Simulation summary

Task: estimate the PBEsol result for ordered PbZr0.5Ti0.5O3 (I4/m, #87) (remark: doubtful).
Answer: me* 0.78 m₀

Q: What does PBE give for corundum-type rhodium(III) oxide ((10-10) biaxial strain, ε = +0.75%) (remark: doubtful)?
A: The me* is 2.42 m₀.

Q: What does PBEsol give for CaGaO6SrTa (I-4, #82) ((001) biaxial strain, ε = +3.6%)?
A: The me* is 0.83 m₀.

Task: estimate the r²SCAN result for Sc5BN6 (P3m1).
Answer: me* 0.35 m₀

Task: estimate the LAK result for tungsten trioxide (Pbca, #61) (uniaxial [001] strain of +2%) (remark: doubtful).
Answer: me* 0.41 m₀
As measured, unstrained WO3 (P21/c) has an electron mass of 0.9 m_e (298 K, approximate value).

Task: estimate the LDA result for Al2AsGaP2 (P3m1, #156).
Answer: me* 0.35 m₀

Q: What does LAK give for AlAs3GaIn (P3m1, #156)?
A: The me* is 0.09 m₀.

Task: estimate the revPBE result for Sn3GeSi2N8 (Pm).
Answer: me* 0.26 m₀

Task: estimate the rSCAN result for ordered Sn0.5Si0.5O2 (F-43m, #216).
Answer: me* 0.49 m₀

Q: What does LDA give for ordered Si0.25Ge0.75O2 (Immm, #71) (-3% (001) biaxial strain, out-of-plane dimension fixed)?
A: The me* is 0.36 m₀.

Task: estimate the PBE+D3(BJ) result for MoSeTe (P-6m2, #187) (remark: doubtful).
Answer: me* 0.47 m₀

Q: What does r²SCAN give for AlIn2N6Sc3 (P31m, #157)?
A: The me* is 0.25 m₀.

Q: What does PBE give for InLiMg6O8 (P4/mmm, #123) (fixed LiMg6GaO8 cell)?
A: The me* is 0.41 m₀.

Q: What does revTPSS give for B3P2Sb (Cc, #9)?
A: The me* is 0.29 m₀.

Task: estimate the LDA (VWN) result for vanadium(II) bromide (P-3m1, #164) (fixed VI2 cell).
Answer: me* 1.21 m₀

Task: estimate the PBE result for AlGaInP3 (Imm2, #44).
Answer: me* 0.13 m₀

Q: What does r²SCAN give for CaO6PbTi2 (Pmm2, #25) (remark: doubtful)?
A: The me* is 0.93 m₀.

Task: estimate the r²SCAN result for ordered Hf0.5Ti0.5O2 (Pmmm, #47) (uniaxial [010] strain of -1.5%) (remark: doubtful).
Answer: me* 0.95 m₀

Task: estimate the TASK result for SeTeW (P6_3mc, #186) (uniaxial [11-20] strain of +1%) (remark: doubtful).
Answer: me* 0.45 m₀

Task: estimate the PBEsol result for ordered Ga0.2Al0.8P (R3m, #160) ((0001) biaxial strain, ε = +2%).
Answer: me* 0.34 m₀

Task: estimate the PBE result for yavapaiite-type BaGeP2O8 (C2/m) (-3% uniaxial strain along [100], other dimensions held).
Answer: me* 0.64 m₀

Task: estimate the r2SCAN+SOC result for scheelite-type silver pertechnetate (I4_1/a, #88) (uniaxial [001] strain of +1%).
Answer: me* 1.15 m₀

Q: What does r²SCAN give for ordered Hf0.25Zr0.75O2 (C222, #21) ((001) biaxial strain, ε = +0.75%)?
A: The me* is 0.68 m₀.

Task: estimate the r²SCAN result for NaOTl (P6_3mc, #186) ((0001) biaxial strain, ε = +0.5%).
Answer: me* 0.29 m₀